cubic RuSi (Pm-3m, cubic), Cu solute, element-rich limits at μ$_i$ = μ$_i$(pure element) or where a vacancy formation energy reaches zero, other compounds neglected | PBEsol on r2SCAN geometries (remark: the same calculation in r2SCAN missed its lab check; this route is in doubt) | equilibrium activation energy of diffusion by Ru vacancies, from its most stable site (Ru-rich) 6.95 eV | equilibrium activation energy of diffusion by Ru vacancies, from its most stable site (Si-rich) 4.19 eV